crystal & space group & system & method & remark & result \\
\hline
FeSbSe & P21/c & (100) surface, 11.3 Å film & SCAN+rVV10 & - & ionization potential 4.9 eV \\
Cd2Hg3STe4 & Cm & (010) surface, 6.8 Å film & r²SCAN & - & surface energy 0.2 J/m2 \\
monoclinic ordered Cd₀.₄Hg₀.₂Zn₀.₄S & Cm, #8 & neutral Cd monovacancy (site 2 of 2), 30-atom simulation cell, with respect to the elemental phases & MACE-MPA-0 (machine-learned potential) & - & formation energy 2.8 eV \\
In2S & R-3m & - & optB88-vdW & - & density of states within about 0.4 eV of the Fermi level 0.338 states/eV per atom \\
6R-TaS₂ & R3m, #160 & Hf substituting for Ta (site 1 of 2), sublattice concentration 1/8 & r²SCAN & doubtful: it includes the strain energy of another functional's geometry & substitution energy -1.5 eV \\
tetragonal MgScIr₄Ga₂ & P4/mmm, #123 & - & GGA-PBEsol & - & elastic constant C33 319.3 GPa; elastic constant C44 114.7 GPa; Poisson's ratio (Hill average) 0.293 \\
K2NiO2 & I4/mmm & (110) surface, 11.1 Å film & GGA-PBEsol & - & magnetic moment 0.4 μB/atom \\
hexagonal KTe & P6₃/mmc, #194 & (112̄0) face, 13.9 Å thick & N12 & doubtful: it includes the strain energy of another functional's geometry & surface energy 0.2 J/m2 \\